RPBE//r2SCAN+rVV10 predicts that the reaction SiH4(g) → SiH3* + H* (dissociative adsorption) at neighbouring atoms of two dimers in one row (bare Si and bare Si) on otherwise H-covered Si(001)-2×1 (2.36 nm² cell) (remark: not checked against measurements) has an adsorption energy before reaction (negative if bound) of 0.11 eV and a reaction energy (from the separated reactants to the product) of -2.08 eV.

rev-vdW-DF2//r2SCAN+rVV10 predicts that the reaction O-Hf(C5H5)(NMe2)2* + HCOOH → O-Hf(C5H5)(NMe2)(O2CH)* + HNMe2 (co-reactant's ligand exchange; following O-H* + HfCp(NMe2)3 → O-Hf(C5H5)(NMe2)2* + HNMe2; the grafted Hf is bonded to one O of the surface) on α-cristobalite SiO₂(101) terminated by 4.9 non-geminal single silanol groups per nm² (1.63 nm² surface cell) (remark: not checked against measurements) has an adsorption energy before reaction (negative if bound) of -0.37 eV, a reaction energy (from the separated reactants to the separated products) of -0.75 eV, a reaction energy (from the separated reactants to the separated products, at the best site found) of -0.84 eV, a reaction energy (from the separated reactants to the adsorbed products, before desorption) of -1.24 eV and a desorption energy of the gaseous product of 0.49 eV.

RPBE//r2SCAN+rVV10 gives the etch step (*Ge)(*GeCl)(*Si)SiCl + Cl(g) → (*Ge)(*Si)SiCl2 + *GeCl• (Cl• breaking the Si-Ge dimer bond, from the Si side) on Si₀.₅Ge₀.₅(100)-(2×1) surface, each dimer atom capped by one Cl (1.22 nm² surface cell) (remark: not checked against measurements; one random arrangement of the alloy; without the halogen atom's spin-orbit coupling) an adsorption energy before reaction (negative if bound) of -0.09 eV and a reaction energy (from the separated reactants to the product) of -1.10 eV.